DFT results

Compound  System  Functional  Remark  Free energy change of the reaction at 25 °C with every gaseous species at 1 bar [eV]  Free energy change of the reaction at 400 °C with every gaseous species at 1 bar [eV]  Free energy change of the reaction at 900 °C with every gaseous species at 1 bar [eV]
amorphous phase of La$_2$Hf$_2$O$_7$  reaction La-O + HF → La-F + H-O of one molecule with one La-O bond, attack at La in 9-fold O coordination, breaking a typical 2.58 Å bond to O, which has 2 Hf and 2 La nearest neighbors and bond angles of 92°, 98° and 140° with that bond  r²SCAN+rVV10  this method missed its lab check on reaction energies; a learned potential made the glass; other bonds change too; the search is unsure in glasses with a metal; the molecule falls apart with no barrier; the attacked bond doesn't fully break  -0.35  0.19  0.90
amorphous SrTiO3  reaction Sr-O + HF → Sr-F + H-O of one molecule with one Sr-O bond, at one 2.59 Å bond picked as typical, with the attacked Sr bonded to 7 O, and the leaving O to 1 Ti and 3 Sr at angles of 106°, 110° and 118° to the bond  r²SCAN+rVV10  this method missed its lab check on reaction energies; a learned potential made the glass; other bonds change too; the search is unsure in glasses with a metal; the molecule falls apart with no barrier; the attacked bond doesn't fully break  -0.40  0.16  0.89
amorphous phase of Nb$_2$O$_5$  reaction Nb-O + HBr → Nb-Br + H-O of one molecule with one Nb-O bond, for one 2.09 Å Nb–O bond chosen for its low-energy transition state, attacked Nb coordinated by 5 O, leaving O by 2 Nb, Nb–O–Nb angle 127°  r²SCAN+rVV10  this method missed its lab check on reaction energies; a learned potential made the glass; other bonds change too; the search is unsure in glasses with a metal; the molecule falls apart with no barrier; the attacked bond doesn't fully break  -0.52  0.06  0.81
amorphous phase of Al$_2$SiO$_5$  reaction Si-O + HCl → Si-Cl + H-O of one molecule with one Si-O bond, for one 1.6 Å Si–O bond chosen for a low-energy transition state, attacked Si bonded to 4 O, leaving O bonded to 1 Si and 1 Al with a bond angle of 115°  r²SCAN+rVV10  this method missed its lab check on reaction energies; a learned potential made the glass; other bonds change too; the search is unsure in glasses with a metal; the molecule falls apart with no barrier; the attacked bond doesn't fully break  0.97  1.55  2.30